First-principles data

According to DFT-r2SCAN, Ag_Bi in Ti₆NbBi [Amm2, no. 38] (1 out of 4) has a DOS near E_F (about ±0.4 eV) of 1.187 states/eV per atom. At the vdW-DF2 level, neutral Oᵢ in BaAg₂F₈ [I422, no. 97] (33-atom supercell, referenced to the pure elements) (remark: doubtful: it includes the strain energy of another functional's geometry) shows an E_f of 1.51 eV.